HSE06-D3(BJ) on r2SCAN+rVV10 geometries predicts that an antiparallel bilayer of GaSe-type AlTe midway between AbbA BaaB and AbbA CbbC stacking (stacking order: bottom → top, anions: uppercase) (remark: not checked against measurements; sensitive to the layer spacing, which this method didn't relax) has an energy difference from the AbbA BaaB stacking of 26.06 meV per unit cell.
r2SCAN molecular dynamics predicts that one impact of a neutral 25 eV Ar atom on fluorinated monoclinic HfO2(-111), with 18.3 F per nm², after 2.3 exchanges per nm² of O for 2 F (incident along the normal, on a line that passes 1.32 Å from F 1.0 Å above the top and 0.56 Å from Hf 0.5 Å below the top, slab at 0 K, depths below the host's highest atom, negative above it) (remark: one trajectory, not a mean) has a projectile dNN (t = 38.1 fs) of 1.93 angstrom, a projectile dNN (t = 47.1 fs) of 2.43 angstrom, a projectile dNN (t = 56 fs) of 2.66 angstrom, a projectile dNN (t = 64.8 fs) of 3.06 angstrom and a projectile dNN (t = 73.6 fs) of 3.58 angstrom.
DD-PBE0 on HSE06 geometries predicts that substitutional sulfur on the carbon site (SC) in 4H-silicon carbide (P63mc, No. 186) (4H polytype, charge +1, spin 1/2, on the hexagonal site of C, about Cs symmetry, nucleus: Si with 4 C at 1.88 to 1.89 Å, 2.71 Å from the atom with the most spin, mean of 2 alike) (remark: rough, as it's sensitive to the k-mesh; the isotropic part lacks core polarization) has a ²⁹Si Fermi contact term of -19.3 MHz and a ²⁹Si anisotropic hyperfine parameter b (with A∥ = a + 2b) of -1.52 MHz.
HSE06 on r2SCAN geometries gives an H atom (of a hydroxyl; nearest O at 0.966 and 2.19 Å; its O has Ga at 1.99 Å (which has 5 O), Ga at 2.01 Å (5 O)) at interstitial H (charge -1; as a hydroxyl; nearest metals Ga at 2.5 Å, Ga at 2.5 Å, Ga at 2.6 Å, Ga at 3.0 Å and Ga at 3.1 Å) in amorphous gallium zinc oxide with an atomic Ga:Zn ratio of 2:1 (remark: such values missed their lab check, which had only other elements; a learned potential made the glass; metals trap two of the electrons; includes a lasting rearrangement of the glass) a C_Q(²H) of 0.297 MHz and an electric field gradient asymmetry parameter of 0.01.
r2SCAN gives Ge on Y's site next to Zr on Y's site in cubic Y2O3 (Ia-3) (charge 0, on the Y site with 6 O at 2.28 Å and the Y site with 6 O at 2.25 to 2.33 Å) (remark: such values missed their lab check) an initial-state O 1s core-level binding-energy shift relative to the perfect crystal (single atom 1.6 Å from the defect center, lower value of the 2 inequivalent sites at that distance) of -0.18 eV, an initial-state O 1s core-level binding energy shift relative to the pristine crystal for an atom 1.6 Å from the defect center (higher value of 2 inequivalent site types at that distance) of -0.05 eV, an O 1s XPS binding energy shift from the pristine host (initial-state approximation, one atom 2.6 Å away from the defect center) of 0.39 eV, an O 1s XPS binding energy shift from the pristine host (initial-state approximation, one atom 3.0 Å away from the defect center) of 0.07 eV, an O 1s XPS binding energy shift from the pristine host (initial-state approximation, one atom 3.1 Å away from the defect center) of 0.19 eV and an O 1s XPS binding energy shift from the pristine host (initial-state approximation, one atom 3.3 Å away from the defect center) of -0.62 eV.
r2SCAN predicts that cadmium sulphide (P63mc, No. 186) (wurtzite-type, stretched along [2-1-10] with transverse and shear stresses relaxed to zero) has a strain energy at 1% tensile strain of 0.4 meV per atom, a strain energy at 2.5% tensile strain of 2.4 meV per atom, a strain energy at 5% tensile strain of 9.0 meV per atom, a strain energy at 7.5% tensile strain of 19.6 meV per atom, a strain energy at 10% tensile strain of 33.3 meV per atom and a strain energy at 12.5% tensile strain of 49.7 meV per atom.
r2SCAN predicts that Ar at the Cu(111)/TiN(111) coincidence interface with N-terminated TiN (solute on an Cu site 0.8 Å from the interface, one per 0.66 nm², 4:3 cell match, 30° rotation, TiN strain -2.4% and -2.4%) (remark: not checked against measurements; an idealized interface, with no sites tried inside the TiN) has a segregation energy from substitutional solution in bulk copper (negative when the solute is bound) of -0.76 eV.
PBEsol ΔSCF on r2SCAN geometries predicts that substitutional tin on the gallium site next to substitutional beryllium on the gallium site (SnGa–BeGa) in alpha-gallium(III) nitride (charge 0, atom: Be with 4 N at 1.79 to 1.86 Å, part of the defect) (remark: such values missed their lab check, which had only other elements) has a Be 1s binding energy minus that of beryllium substituting for gallium in charge state -1 of 0.44 eV.
PBEsol on rescaled r2SCAN geometries predicts that the fluorine interstitial (F_i) in nickel disilicide (Fm-3m, No. 225) (p(HF) = p(H2) = 1 bar, assuming no compound formation) (remark: not checked against measurements) has a log10 of the equilibrium concentration of dissolved F in atoms per host atom at 100 °C of -34.2, a log10 of the equilibrium concentration of dissolved F in atoms per host atom at 400 °C of -21.0 and a log10 of the equilibrium concentration of dissolved F in atoms per host atom at 800 °C of -14.8.
harmonic transition-state theory on optB88-vdW//rev-vdW-DF2 gives elimination of one N(CH3)2 ligand from surface-bound Al(N(CH3)2)2(cyclopentadienyl), leaving Al(N(CH3)2)(cyclopentadienyl)* and N(CH3)2* on the Al-terminated (10-11) face of Ni2Al3 (remark: the same calculation in rev-vdW-DF2 missed its lab check on barriers) a 300 °C reverse rate constant per site at unit coverages, log10(k/s⁻¹) of 2.7 and a base-10 logarithm of the reactive sticking coefficient at 300 °C of 0.0.
BEEF-vdW on rev-vdW-DF2 geometries gives an ordered monolayer of the carboxylic acid C7H5F9O2 (R-COOH → RCOO* + H*, R = 1H,1H,2H,2H-perfluorohexyl, H* on a surface anion) on bare wurtzite ZnO(10-10) (grafting density 1.99 molecules/nm², 1 per simulation cell) (remark: this kind of calculation missed its lab check; such changes were mostly too negative) a work function shift ΔΦ on coating (vacuum-level step, excluding band bending) of 0.18 eV.
r2SCAN+rVV10 gives AlN in the flat-layer P6_3/mmc-type hexagonal structure (planarity imposed), with In on 4.17% and Y on 4.17% of cation sites (zero pressure, one Al44In2Y2N48 SQS) an average effective coordination number of Al of 4.5, an average length of bonds to Al of 1.952 angstrom, an average effective coordination number of In of 4.9, an average length of bonds to In of 2.147 angstrom, an average effective coordination number of Y of 4.9 and an average length of bonds to Y of 2.198 angstrom.
r2SCAN + Landauer transport gives Mg at the (310)[001] Σ5 STGB of bcc W (substitutional solute on the W site, 3.15 atoms nm⁻²) (remark: this method missed its lab check on pure metals' clean boundaries; may not be converged) a change in specific resistance relative to the clean grain boundary of 0.52 fΩ m², a RA product of 1.66 fΩ m², a ⟨R⟩, average electron reflection probability of 59.1 % and a conductance per area from the Landauer formula of 0.3565 ×10¹⁵ S/m².
optB88-vdW//rev-vdW-DF2 predicts that the reaction Si2H6* → SiH3SiH2* + H* on Si-terminated TaSi2(10-12) precovered with 7.9 CH3 per nm² (1.53 nm² cell) (remark: the same calculation in rev-vdW-DF2 missed its lab check on clean surfaces' barriers; the surface itself rearranges; the layer rearranges into a higher form than its reference, and a lower one may exist; an adsorbed state may be short-lived; the layer has a lower arrangement that the search missed; the barrier may be too low, as DFT didn't follow the whole path) has an activation energy of the reverse reaction from the separately adsorbed products of 1.47 eV.
r2SCAN gives an additional Ar atom in a-Ru50Ta50 (average over structural realizations) (remark: not checked against measurements; a site's energy may be too low, if the glass itself settled; a most stable site has a host atom moved to another place, and a lower one may have been missed; a learned potential made the glass) a zero-point correction to the solution energy at the most stable site (from Ar gas) of 0.04 eV.
optB86b-vdW on r2SCAN geometries predicts that tin diffusion via vacancies in ruthenium monosilicide (Pm-3m, No. 221) (at a Si lattice site with a paired Si vacancy, rich limits bounded by the pure elements or by spontaneously forming vacancies, no competing compounds included) (remark: the same calculation in r2SCAN missed its lab check; diffusion in real samples may be far faster) has a diffusion activation energy at the equilibrium vacancy concentration under Ru-rich conditions of 2.04 eV and a diffusion activation energy at the equilibrium vacancy concentration under Si-rich conditions of 2.64 eV.
B3LYP-D4/C-PCM gives the fourth transition state in the aqueous cleavage of the Si-H bond of SiH(NH2)2-H (a cluster model of hydrogen-rich nitride or polysilazane) by HF2⁻ (3 further explicit waters, etchant at 1 mol/L, associative path; at this point: H transfer) a Si–H distance to the leaving group of 3.476 angstrom and a magnitude of the imaginary vibrational frequency of 822 1/cm.
HSE06+rVV10 on r2SCAN+rVV10 geometries gives one Li atom on free-standing pristine monolayer 1H-MoS2, at 6% biaxial tension (where it lands, in a periodic sheet of 81 atoms) (remark: the spin state depends on the k-mesh) a highest occupied eigenvalue aligned to the electrostatic vacuum potential on the atom's side of -5.28 eV and a bottom empty electronic level, measured from the vacuum level on the side where the atom sits of -4.83 eV.
CCSD(T)//ωB97X-D3(BJ) predicts that the formation of SiH3N(CH2)(CH3) and NH3 from SiH3N(CH3)2 and NH2 via gas-phase abstraction (remark: the same calculation in ωB97M-V missed its lab check on activation energies) has a ΔH‡ (298 K, doublet path, vs. separated reactants) of 20.4 kJ/mol.
rev-vdW-DF2 gives the loss of one F atom from adsorbed SiFI to the Si/Ti-terminated Ti5Si3(0001) surface, leaving SiI* and F* (remark: this method missed its lab check; the program warned about an electronic state; the barrier may be too low, as DFT didn't follow the whole path) an activation energy from the adsorbed reactant of 0.29 eV.
RPBE on r2SCAN geometries predicts that nickel diffusion via vacancies in vanadium mononitride (P-6m2, No. 187) (on the V sublattice, in a pair with one V vacancy) (remark: not checked against measurements; activation energies built on it missed their lab check) has an Em in the (001) plane of 2.11 eV, an upper bound on the barrier to 3D long-range migration, Em of 2.70 eV and a highest transition-state energy among the impurity hops, referenced to the ground-state impurity–vacancy complex of 1.72 eV.
PBEsol on HSE06 geometries gives the model's 5 Hf atoms bonded to five O in the amorphous HfO2 in a stack of La-doped HfO2/SiO2 on Si(001) (remark: atoms' shifts narrowly missed their lab check; one small model of the interface; the frozen core made Hf's shifts 21% too large in test molecules) an average initial-state hafnium 4f core-level binding energy shift with respect to the mean line position within the amorphous HfO2 of -0.14 eV, a min. initial-state Hf 4f CLS (vs. a-HfO2 interior average) of -0.46 eV and a highest initial-state Hf 4f CLS from the average line in the interior of the amorphous HfO2 of 0.11 eV.
B3LYP-D4/C-PCM with 12 explicit outer waters predicts that [Pt(C2H8N2)(OH)4]⁰(aq) (octahedral, singlet, ligand bound by 2 amine N; ligand, in any protonation state: ethylenediamine) has a mean length of the Pt–N bonds to the ligand's amine donors of 2.071 angstrom, an average platinum–hydroxide bond distance of 2.026 angstrom, a hydrogen-bond number NHB (donor: solute, acceptor: outer waters) of 7 and a number of hydrogen bonds accepted from outer-sphere water molecules of 8.
r2SCAN+rVV10 predicts that a Mo atom (in F5Mo; bonded to 5 F, and to O of the surface) of reacted MoF6 (split into F5MoO (with O from the slab, on La) and F (on La)) on unfunctionalized (0001) face of hexagonal La2O3 (θ = 0.83 nm⁻²) (remark: other products may be lower) has a shortest Mo–F bond of 1.83 angstrom, a length of the longest molybdenum–fluorine bond of 2.07 angstrom, a molybdenum–oxygen bond distance to the surface of 1.66 angstrom and a perpendicular height above the outermost heavy atom of the adsorbate-free substrate of 2.6 angstrom.
r2SCAN with a full core hole gives an O atom (neighbours Ga at 1.92 Å (which has 4 O), Ga at 1.93 Å (4 O), Zn at 2.22 Å (4 O), Zn at 2.25 Å (4 O); 1.72 Å from the defect) at an O vacancy (charge +2; the missing O was bonded to 2 Ga and 1 Zn; nearest metals Ga at 2.0 Å, Zn at 2.1 Å, Zn at 2.7 Å, Ga at 3.2 Å and Ga at 3.2 Å) in amorphous mixed oxide of indium, gallium and zinc in the atomic proportions 2:3:1 (broadening of 1 eV, energy axis shifted so the ZnO peak matches experiment) (remark: such values missed their lab check; a learned potential made the glass; includes a lasting rearrangement of the glass) an oxygen K-edge XAS onset (0.25 Mb cross-section threshold) of 532.54 eV, an O K-edge XAS centroid (528–548 eV) of 538.17 eV, a photon energy of the 1st of 2 absorption maxima at the oxygen K edge of 533.9 eV and a position of the 2nd of 2 oxygen K-edge absorption peaks of 536.6 eV.
r2SCAN predicts that an N vacancy near the interface of SiO2 on polar GaN surfaces (1.3 Å into the GaN from interface 1, the Ga face, (0001), of GaN against SiO2, at a site bonded to 4 Ga, Fermi level at the VBM of GaN, against N2 molecules) (remark: one site in one model; the defect moves or rebonds away from this site; includes a wider rearrangement of the stack; a lower state of another sort isn't counted; not converged with the cell's size; not checked against measurements) has an E_form(q = +3) of -1.58 eV.
r2SCAN+rVV10 gives the reaction O-H* + O-Zr(C5H5)(NMe2)2* → (O)2Zr(C5H5)(NMe2)* + HNMe2 (later ligand exchange; following O-H* + ZrCp(NMe2)3 → O-Zr(C5H5)(NMe2)2* + HNMe2; the grafted Zr is bonded to one O of the surface) on Si(100)-2×1 slab with one OH on every dimer atom on one side of the row and one H on every dimer atom on the other (simulation box cross-sectional area: 1.18 nm2) a Δμz per cell at the TS relative to the surface before reaction (z along the outward normal) of 0.48 e Å, a Hirshfeld charge on the reacting O atom in the transition state of -0.40 e, a Hirshfeld charge on the reacting H atom in the transition state of 0.06 e, a Hirshfeld charge on the reacting Zr atom in the transition state of 0.97 e and a Hirshfeld charge on the reacting N atom in the transition state of -0.15 e.
r2SCAN+rVV10 predicts that the reaction Sn-O + HBr → Sn-Br + H-O of one molecule with one Sn-O bond in a-SnO2 (initial state with the molecule next to one typical site: 2.05 Å bond, target Sn with 6 O neighbors, leaving O with 3 Sn neighbors, angles to the bond 102° and 130°) (remark: a learned potential made the glass; other bonds change too) has an attacked-Sn Bader charge of 2.52 e, a Bader charge of the leaving oxygen of -1.29 e, a Bader charge on the Br atom of the molecule of -0.04 e and an AIM charge on the hydrogen atom being transferred of 0.14 e.
r2SCAN predicts that Cu-doped ZnTe (F-43m, 6.25% of Zn sites substituted, 1.1×10²¹ cm⁻³) (ordered neutral dopants, lattice constants fixed at pristine r2SCAN+rVV10 values) (remark: the same calculation in HSE06 missed its lab check) has a Δm*_opt/m*_opt due to SOC (undoped host, rigid bands, same p) of 21 %.
HSE06 on r2SCAN geometries predicts that an O atom (bonded to 2 In and 1 Ga; 3.02 Å from the defect) at an O vacancy holding one H (charge -1; as H on metal; the missing O was bonded to 3 Ga; nearest metals Ga at 2.0 Å, Ga at 2.0 Å, Ga at 2.6 Å, In at 3.2 Å and Ga at 3.3 Å) in amorphous indium gallium oxide with an atomic In:Ga ratio of 1:2 (remark: such values missed their lab check; a learned potential made the glass; metals trap two of the electrons, and in HSE06 such forms are almost never as stable as charge +1) has a ¹⁷O NMR quadrupolar coupling parameter C_Q of 5.60 MHz.
LDA on PBEsol geometries predicts that Mg randomly substituted for Al in rhodium aluminide (Pm-3m, No. 221) (Al-site fraction 50%, overall site fraction 25.0/100) has a Fermi-level DOS per atom of 0.29 states/(eV atom).
r2SCAN gives substitutional hafnium on an ruthenium site in a-Ru37Ta37N26 (mean value over the sites sampled) (remark: not checked against measurements; a learned potential made the glass; some hops end in hardly any well; only 1 site gave a value; sites were chosen for an easy hop of the host's atom) a hopping barrier to a neighbouring vacant Ru site of 0.43 eV.